an O vacancy with added Cl near the interface of Si4O5N2 on Si(001), 0.3 Å into the amorphous Si4O5N2 from interface 1 by HSE (remark: one site in one model) → net spin polarization N↑ − N↓ in charge state +1 0.00 μB, nearest-neighbour distance of the Cl atom (Cl–Si), q = +1 2.109 Å, net atomic charge on the Cl atom from IAO population analysis, charge state +1 -0.12 e
tin on the gallium site with added fluorine near the interface of a-HfO2 on a-InGaZnO4, at a depth of 2.9 Å in amorphous InGaZnO4 from interface 1 by HSE (remark: one site in one model; its depth differs with its charge) → net spin polarization N↑ − N↓ in charge state 0 0.00 μB
near-interface P–H complex (P on the Si site) in Si3N4/Si(001), 9.3 Å deep in Si, measured from interface 1 by HSE (remark: one site in one model; the passivant doesn't stay bonded at the defect) → net spin polarization N↑ − N↓ in charge state +2 0.00 μB
Si dangling bond (backed by three N) with the Si replaced by Al, near the interface of Si3N4 on the polar faces of GaN, 1.0 Å deep in a-Si3N4 on N-face GaN (000-1), interface 2 by HSE (remark: one site in one model) → net spin polarization N↑ − N↓ in charge state 0 0.00 μB, nearest-neighbour distance of the Al atom (Al–N), q = 0 1.850 Å, net atomic charge on the Al atom from IAO population analysis, charge state 0 1.13 e
H interstitial near the interfaces of ZrO2 on SiO2 on Si(001), a-SiO2, 0.3 Å from interface 4 (bottom Si(001) face against SiO2), 1 O neighbours for q = +1, 1 Si neighbours for q = -1 by HSE (remark: one site in one model) → net spin polarization N↑ − N↓ in charge state 0 1 μB, nearest-neighbour distance of the H atom (H–Si), q = 0 1.551 Å, net atomic charge on the H atom from IAO population analysis, charge state 0 -0.13 e, largest Hirshfeld-projected spin on any one atom, an Si atom, charge state 0 0.24 μB
one N atom on free-standing 1H-MoS2 monolayer doped with one O on an upper-face S site, where it lands from below by rev-vdW-DF2 on r2SCAN+rVV10 geometries → M_tot (spin) 1 μB
arsenic vacancy (V_As) in the vicinity of the HfO2/GaAs(110) interface, d = 0.9 Å from interface 1 on the GaAs side, upper GaAs (110) face contacting HfO2, 3×Ga + 1×Hf coordination by HSE (remark: one site in one model) → net spin polarization N↑ − N↓ in charge state +1 0.00 μB, smallest Ga-Ga interatomic distance across the vacant site (charge state +1) 2.61 Å
interstitial Cu near the interface of SiO2 on Si0.75Ge0.25(001) strained to Si, 2.3 Å into the Si0.75Ge0.25 from interface 2, bonded to 1 Ge + 5 Si at charge +1 by HSE (remark: one site in one model) → net spin polarization N↑ − N↓ in charge state +1 0.00 μB, nearest-neighbour distance of the Cu atom (Cu–Si), q = +1 2.361 Å, net atomic charge on the Cu atom from IAO population analysis, charge state +1 0.76 e
N vacancy near the interface of Si3N4 on polar Al0.25Ga0.75N surfaces, d = 5.0 Å into a-Si3N4 from the metal-polar (0001) Al0.25Ga0.75N interface (#1), 3 Si nearest neighbours by HSE (remark: one site in one model) → net spin polarization N↑ − N↓ in charge state 0 1 μB, smallest Si-Si interatomic distance across the vacant site (charge state 0) 2.29 Å, largest Hirshfeld-projected spin on any one atom, an Si atom, charge state 0 0.53 μB
nitrogen on oxygen's site with extra fluorine near the interface of amorphous SiO2 on amorphous InGaZnO4, model 2, at a depth of 3.5 Å in amorphous InGaZnO4 from interface 1 by HSE (remark: one site in one model) → net spin polarization N↑ − N↓ in charge state +6 0.00 μB
Si dangling bond (backed by two Si and one O) with added NH2 near the interface of HfO2/SiO2 on Si(001), bottom interface Si(001)/SiO2, no. 4, 0.5 Å on the Si side by HSE (remark: one site in one model; its depth differs with its charge) → net spin polarization N↑ − N↓ in charge state 0 0.00 μB
interstitial O near the interface of Al2SiO5 on GaN(0001), 1.3 Å into the GaN from interface 2, the N face, (000-1), of GaN against Al2SiO5, bonded to 4 Ga at charge +2, bonded to 3 Ga at charge -2 by HSE (remark: one site in one model; the defect moves or rebonds away from this site; its depth differs with its charge) → net spin polarization N↑ − N↓ in charge state +2 2 μB, nearest-neighbour distance of the O atom (O–Ga), q = +2 2.019 Å, net atomic charge on the O atom from IAO population analysis, charge state +2 -0.70 e, largest Hirshfeld-projected spin on any one atom, an N atom, charge state +2 0.95 μB
O vacancy defect near the interface of an amorphous SiO2 film with a β-Ga2O3(-201) substrate, 3.1 Å from interface 2 in a-SiO2, coordinated by 2 Si by HSE (remark: one site in one model; its rebonding leaves an atom further out short of a bond) → net spin polarization N↑ − N↓ in charge state +2 0.00 μB, smallest Si-Si interatomic distance across the vacant site (charge state +2) 4.91 Å
La on Hf's site near the interface of monoclinic HfO2(001) on amorphous SiO2, site bonded to 7 O atoms, 0.9 Å on the monoclinic HfO2 side of interface 2 by HSE (remark: one site in one model) → net spin polarization N↑ − N↓ in charge state +1 0.00 μB, nearest-neighbour distance of the La atom (La–O), q = +1 2.172 Å, net atomic charge on the La atom from IAO population analysis, charge state +1 1.18 e
system of one Cl atom and an unsupported 1H-MoS2 monolayer with one vacant S site in its upper face, at the TS for diffusion through the layer by r2SCAN+rVV10 (remark: bonds of the sheet break open; new bonds form within the sheet; the guest pulls one of the sheet's atoms from its place) → M_tot (spin) 1 μB, largest antiparallel atomic moment, magnitude in the PAW sphere 0.13 μB, μ_max (PAW sphere) 0.80 μB
O dangling bond (backed by one Si) with added F near the interface of SiO2 on the polar faces of 4H-SiC, 3.3 Å inside the amorphous SiO2 layer from interface 1, which it forms with the Si face ((0001)) of 4H-SiC by HSE (remark: one site in one model; the passivant doesn't stay bonded at the defect; the defect moves or rebonds away from this site; its depth differs with its charge) → net spin polarization N↑ − N↓ in charge state -1 1 μB, nearest-neighbour distance of the F atom (F–Si), q = -1 1.582 Å, net atomic charge on the F atom from IAO population analysis, charge state -1 -0.51 e, largest Hirshfeld-projected spin on any one atom, an C atom, charge state -1 0.65 μB
Mo-for-W substitution in a suspended 2H Janus WSSe monolayer by HSE (remark: such sites, shapes and spins missed their lab check) → total magnetic moment (spin only) in charge state -1 1 μB, shortest Mo–S bond length, charge state -1 2.38 Å, Bader charge on Mo (q = -1) 1.16 e
one P atom on free-standing monolayer H-phase WSe2 with the closest cross-face pair of Se vacancies, at the TS for diffusion through the layer by rev-vdW-DF2 on r2SCAN+rVV10 geometries (remark: bonds of the sheet break open) → M_tot (spin) 1 μB
N dangling bond (backed by two Si) with added H near the interface of SiO2 on Si3N4 (model 2), at a depth of 1.6 Å in amorphous Si3N4 from interface 2 by HSE (remark: one site in one model) → net spin polarization N↑ − N↓ in charge state +1 1 μB, largest Hirshfeld-projected spin on any one atom, an N atom, charge state +1 0.54 μB
interstitial O near the interface of amorphous La2O3 on amorphous SiO2, 5.3 Å into the amorphous La2O3 from interface 1, bonded to 3 La + 1 O at charge +2, bonded to 4 La at charge -2 by HSE (remark: one site in one model) → net spin polarization N↑ − N↓ in charge state +2 0.00 μB, minimum bond length at the O atom (O–O bond), charge state +2 1.459 Å, net atomic charge on the O atom from IAO population analysis, charge state +2 -0.40 e
an O vacancy with added S near the interface of amorphous Al2O3 on β-Ga2O3(-201), 1.1 Å into the amorphous Al2O3 from interface 1 by HSE (remark: one site in one model) → net spin polarization N↑ − N↓ in charge state +1 1 μB, nearest-neighbour distance of the S atom (S–Al), q = +1 2.221 Å, net atomic charge on the S atom from IAO population analysis, charge state +1 0.02 e, largest Hirshfeld-projected spin on any one atom, an S atom, charge state +1 0.62 μB
substitutional Ga on an Hf site near the amorphous HfO2/amorphous InGa3Zn2O8 interface, 6.1 Å from interface 1 in a-HfO2, coordinated by 7 O by HSE (remark: one site in one model) → net spin polarization N↑ − N↓ in charge state +1 0.00 μB, nearest-neighbour distance of the Ga atom (Ga–O), q = +1 1.884 Å, net atomic charge on the Ga atom from IAO population analysis, charge state +1 1.08 e
Ga vacancy near the interface of SiO2 on polar GaN, GaN side of interface 2, the N-face (000-1) of GaN facing SiO2, 1.2 Å in, 4 N neighbours by HSE (remark: one site in one model) → net spin polarization N↑ − N↓ in charge state 0 1 μB, smallest N-N interatomic distance across the vacant site (charge state 0) 1.16 Å, largest Hirshfeld-projected spin on any one atom, an N atom, charge state 0 0.53 μB
Si vacancy near the Si(001)/pseudomorphic Ge interface, 7.5 Å deep on the Si side of interface 1, 4 Si bonds at the site by HSE (remark: one site in one model) → net spin polarization N↑ − N↓ in charge state -2 0.00 μB, smallest Si-Si interatomic distance across the vacant site (charge state -2) 2.63 Å